Calculated properties

compound, symmetry, method, result
Ce4ThN5H4, I-4, HSE, computed min. direct gap 0.45 eV; computed fundamental gap including spin–orbit effects 0.30 eV
Co₄Cu₃AgO₁₂, Im3̄, r²SCAN+U, unscreened Drude plasma frequency ħω_p 1.62 eV; lowest plasmon frequency 8.29 eV; opaque-surface solar absorptance α_sol 68 %; visible light transmission (VLT) through a 10 nm film 41 %; average interband dielectric loss factor ε″ over the 800–2500 nm band 4.5